## bare Cu(111) versus amorphous SiO2 with 4.1 OH per nm², initial uptake of tetrakis(tert-butoxo)hafnium after the inhibitor (dimethylamino)trimethylsilane (100 Pa; a full layer wherever it stays), precursor at 10 Pa
transition-state theory on optB88-vdW//r2SCAN+rVV10 (no better than guessing on published processes) results
remark: r2SCAN+rVV10 missed its lab check on sticking probabilities; first steps on ideal surfaces, not a film's selectivity; one patch of a glass that a learned potential made; the limits are for a further step that takes 1 s or no time; the slab has a lower form; this approach missed its lab check on selectivity; uptake on SiO2 is rough
lower limit of log10 of the uptake rate on Cu(111) over that on SiO2 (250 °C): 19.1
upper limit of log10 of the uptake rate on Cu(111) over that on SiO2 (250 °C): 22.1